Simulation summary

We ran HISS + one-dimensional multiphonon theory with HSE06 coupling on Sb on N's site in wurtzite AlN [P63mc] (net spin 0 μB at charge +4 and 1 μB at charge +3, in a metastable form at charge +3) (remark: one charge is never the lowest (negative U); the spin is unsure; a lower electronic state was found; an unsure charge correction; the repulsion is overstated; depends on where the coupling is taken; such values missed their lab check badly, and real capture can be far faster) and found that its direct multiphonon capture cross-section at 300 K (hole capture at charge +3) is 4.7e-22 cm².
When an antipolar Pbca ZrO$_2$ (100) slab in vacuum (6 cation layers) (hkl in the 10.1 × 5.3 × 5.1 Å cell setting, 1 HF/27 Å² adsorbed on each face) is calculated with HSE06 on r²SCAN+rVV10 geometries (remark: not checked against measurements; the bare film is only metastable; sensitive to the arrangement of H), the change in ionisation energy from the bare film (from the bulk band edge, mean of both faces) is 0.61 eV.
When N incorporated on the O sublattice neighboring Sc incorporated on the Hf sublattice in monoclinic hafnium oxide (charge +1, spin 1/2, on the O site with 3 Hf at a mean 2.08 Å, about C1 symmetry, nucleus: O with 2 Hf at 2.02 to 2.10 Å and 1 Sc at 2.10 Å, 2.63 Å from the atom with the most spin) is calculated with DFT-HSE06, the principal ¹⁷O hyperfine value (smallest in size) is -0.77 MHz, the principal ¹⁷O hyperfine value (middle in size) is -1.22 MHz, the principal ¹⁷O hyperfine value (largest in size) is -12.9 MHz and the core-polarization part of the isotropic ¹⁷O hyperfine coupling is 3.11 MHz.
We ran DFT-r2SCAN on Mn diffusion by exchange with a vacancy in orthorhombic rhodium silicide [Pnma, no. 62] (at a Rh lattice site with a paired Rh vacancy, cell axes ordered b < a < c) (remark: not checked against measurements; an upper bound; activation energies built on it missed their lab check) and found that its migration barrier (along [010]) is 3.02 eV, its upper bound on the migration barrier (within the (001) plane) is 3.28 eV, its upper bound on the migration barrier (in all three dimensions) is 3.49 eV and its top of the highest hop in which the guest moves (above the lowest guest-vacancy pair) is 2.06 eV.
When the reaction O-H* + O-NbCl4* → (O)2NbCl3* + HCl (later ligand exchange; following O-H* + NbCl5 → O-NbCl4* + HCl; the grafted Nb is bonded to one O and one OH of the surface) on amorphous SiO2 with 4.1 OH per nm² (1.45 nm² cell) is calculated with RPBE//r²SCAN+rVV10 (remark: not checked against measurements; one patch of a glass that a learned potential made), the reaction energy (to the separated products) is 0.07 eV, the reaction energy (to the separated products, at the best site found) is 0.08 eV, the reaction energy (to the adsorbed products, before desorption) is 0.24 eV and the desorption energy of the gaseous product is -0.17 eV.
When substitutional Zr replacing one N atom at a depth of 4.3 Å beneath the TiN(100) surface (structural relaxation displaces zirconium from the site) is calculated with rev-vdW-DF2 (remark: this method missed its lab check on pure metals), the substitution energy (Zr taken from solid Zr, N returned to gaseous NH3 minus 3/2 H2) is 11.10 eV.
When NH$_2$O⁻-mediated Si–Ge bond scission in the SiGe model cluster SiH(GeH$_3$)$_2$-GeH$_3$ in water (extra explicit waters: 3, etchant: 1 M, mechanism: associative) is calculated with PBE0-D3(BJ)/SMD//B3LYP-D4 (remark: this method missed its lab check; the change with temperature is unreliable; ωB97M-V's barriers for Ge and SiGe are far above those from measured etch rates), the log10 of the Eyring rate per bond in s⁻¹ (80 °C, 1 mol/L of etchant) is 0.8.
We ran HSE06 on r²SCAN geometries on an O atom (bonded to 1 Ga and 3 Zn at 1.86 to 2.08 Å) in amorphous 2:1:3 indium-gallium-zinc oxide (defect-free quenched configuration #5) (remark: such values missed their lab check; a learned potential made the glass) and found that its quadrupole coupling C_Q of ¹⁷O is -2.56 MHz.
When the gas-phase protolysis IrClF5 + HCl → IrCl2F4 + HF is calculated with transition-state theory with Eckart tunneling on ωB97M-V//ωB97X-D3(BJ) (remark: this method missed its lab check on rates; one step's saddle wasn't found in DFT; strong spin-orbit coupling is left out), the log10 of the reaction probability per collision (100 °C, high-pressure limit) is -10.2, the log10 of the reaction probability per collision (200 °C, high-pressure limit) is -8.6, the log10 of the reaction probability per collision (300 °C, high-pressure limit) is -7.6 and the log10 of the reaction probability per collision (400 °C, high-pressure limit) is -6.9.
We ran PBEsol on HSE06 geometries on Mg incorporated on the Ga sublattice neighboring Zn incorporated on the Ga sublattice in alpha-gallium nitride (charge 0, spin 1, about Cs symmetry, nucleus: Ga with 4 N at 1.92 to 1.95 Å, 1.92 Å from the atom with the most spin, mean of 2 alike) (remark: probably depends on the cell's size; not a gapped ground state in this method; the isotropic part lacks core polarization) and found that its isotropic ⁶⁹Ga hyperfine coupling a is -34.0 MHz and its axial ⁶⁹Ga hyperfine coupling b (A∥ = a + 2b) is -0.71 MHz.
We ran r²SCAN on HSE06 geometries on Ag incorporated on the Hf sublattice in HZO [Pc, no. 7] (polar orthorhombic phase, Hf and Zr in alternate (001) planes, charge -2, spin 1/2, about C1 symmetry, nucleus: O with 2 Zr at 2.12 to 2.19 Å, 1 Hf at 2.19 Å and 1 Ag at 2.21 Å, 2.21 Å from the atom with the most spin) (remark: the sign means little, as η is near 1) and found that its quadrupole coupling eQVzz/h of ¹⁷O is 1.34 MHz.
We ran rev-vdW-DF2//r²SCAN+rVV10 on SiHCl$_3$ adsorbed on a bare GaAs(110) slab (coverage 0.74 per nm², reacted: split into SiHCl2 (on As) and Cl (on Ga), 1 Si-Cl bond opened) (remark: the same calculation in r2SCAN+rVV10 missed its lab check; other products may be lower) and found that its reactive adsorption energy from the gas (negative if exothermic) is -0.95 eV.
When Cu on Al's site in rhombohedral LaAlO3 [R-3c] (net spin 1 μB at charge +1 and 2 μB at charge 0) is calculated with DD-r²SCAN + one-dimensional multiphonon theory with HSE06 coupling (remark: from an extrapolated curve; such values missed their lab check badly, and real capture can be far faster), the direct multiphonon capture cross-section at 300 K (hole capture at charge 0) is 6.2e-16 cm².
We ran DFT-r2SCAN on N on C's site next to a vacancy of C in 4H-SiC [P63mc] (on the hexagonal site of C and the quasi-cubic site of C, net spin 0 μB at charge +1 and 1 μB at charge 0, in a metastable form at charge +1) (remark: from an extrapolated curve; such barriers missed their lab check, and real ones can be far lower) and found that its classical capture barrier from the configuration-coordinate curves (electron capture at charge +1) is 0.32 eV and its classical capture barrier from the configuration-coordinate curves (hole capture at charge 0) is 0.42 eV.
We ran DFT-r2SCAN on the 14 non-hydroxyl O atoms (those within 4 Å of the defect) at interstitial H (charge +1; as a hydroxyl; nearest metals Zn at 2.5 Å, Zn at 2.5 Å, Zn at 2.7 Å, Zn at 2.7 Å and In at 2.8 Å) in a-InZnO (In:Zn = 1:2) (remark: not checked against measurements; a learned potential made the glass; without the cell's charged background, about 0.2 eV higher per unit of positive charge) and found that its mean initial-state O 1s binding-energy shift (relative to the same atoms without the defect) is 0.06 eV.
When a single Ru adatom on bare rutile TiO2(110) is calculated with DFT-PBEsol (remark: the same calculation in r2SCAN+rVV10 missed its lab check on barriers; the adatom is metastable, as it's lower once it enters or rearranges the surface; assumes that the spin changes freely along the path; depends on the slab's thickness), the hopping diffusion barrier in the easiest direction is 0.353 eV.
When wurtzite-structure ZnO with 25% of its cation sites occupied by Cd ((0001) film, 0% biaxial strain, Zn$_{36}$Cd$_{12}$O$_{48}$ SQS cell, homogeneous polarization switching via the h-BN-like structure) is calculated with DFT-PBEsol (remark: not checked against measurements), the switching barrier is 225.9 meV per formula unit, the energy of the reversed state relative to the start, with the dopants left in place is 0.7 meV per formula unit and the spontaneous polarization (half the charge switched along c) is 79.6 μC/cm².
We ran RPBE on rescaled r²SCAN geometries on an extra F atom in amorphous W2C (in one cell, at the most stable site, with nearby atoms W 2.01, W 2.16, C 2.45 Å away, without zero-point energy) (remark: not checked against measurements; a most stable site has a host atom moved to another place, and a lower one may have been missed; a learned potential made the glass) and found that its solution energy at the most stable site (per atom, from F2 gas) is -1.52 eV.
We ran rev-vdW-DF2 on an ordered monolayer of the phosphonic acid C7H9O3P (R-PO(OH)2 → RPO3H* + H*, R = benzyl, H* on a surface anion) on bare α-Al2O3(0001) (3.41 molecules per nm², 2 per cell) (remark: protons moved, so the layer isn't quite the equation's product; includes a rearrangement of the surface) and found that its mean number of bonds to the surface is 2 per molecule and its mean bond length from the molecule's O to the surface's Al is 1.81 Å.
When the vapor-phase conversion of ZrF$_4$ to Zr(CH$_3$CH(CH$_3$)O)F$_3$ by protonolysis with CH$_3$CH(CH$_3$)OH (byproduct HF) is calculated with transition-state theory with Eckart tunneling on ωB97M-V//ωB97X-D3(BJ) (remark: this method missed its lab check on rates; overstated, as the saddle lies below the reactants), the log10 of the reaction probability per collision (100 °C, high-pressure limit) is -4.6, the log10 of the reaction probability per collision (200 °C, high-pressure limit) is -4.8, the log10 of the reaction probability per collision (300 °C, high-pressure limit) is -5.0 and the log10 of the reaction probability per collision (400 °C, high-pressure limit) is -5.1.
We ran ωB97M-V/C-PCM//B3LYP-D4 on Si–Br bond scission by OH⁻(aq) in the Si(SiH$_3$)$_3$–Br cluster representing a halogen-etched Si surface (2 additional explicit water molecules, 1 M etchant, direct pathway without adduct formation) (remark: this method missed its lab check) and found that its Gibbs energy of the reactant complex relative to the separated reactants (25 °C) is 33.7 kJ/mol and its Gibbs energy of the product complex relative to the separated reactants (25 °C) is -119.6 kJ/mol.
When wz-ZnO with Ga and compensating vacancies on 4.17% and 2.08% of the cation lattice sites, respectively (zero external stress, single Zn$_{45}$Ga$_2$O$_{48}$ SQS cell, concerted ferroelectric switching via layered hexagonal geometry) is calculated with r²SCAN+rVV10 (remark: not checked against measurements), the switching barrier is 92.6 meV per formula unit and the energy of the reversed state relative to the start, with the dopants left in place is 0.2 meV per formula unit.
When the band of the bend of CH bonded to two C and Ru (mixed with the skeletal bend at CH bonded to two C and Ru; the 6th highest in wavenumber of 7 such; 11 modes per cell) at the reacting site after the step RuCp2 → C10H9Ru* + H* (RuCp2 dissociates at a C-H bond of a ring) on Ir(111), with a quarter layer of O in fcc hollows (2×2) (1.0 nm² cell) is calculated with rev-vdW-DF2 (remark: not checked against measurements; the product may have lower forms), the infrared intensity (per cell, field normal to the surface) is 9.9 km/mol.
We ran r²SCAN+rVV10 on the band of the skeletal bend at CH bonded to two C and two Mo (the lower in wavenumber of 2 such; 2 modes per cell) at the reacting site before the step C5H5* → C5H4* + H* (earlier: Cp is adsorbed alone) on clean Mo(110) (1.1 nm² surface cell) (remark: such values missed their lab check in r2SCAN+rVV10) and found that its harmonic wavenumber (intensity-weighted mean) is 564 cm-1 and its harmonic wavenumber with D in place of H is 495 cm-1.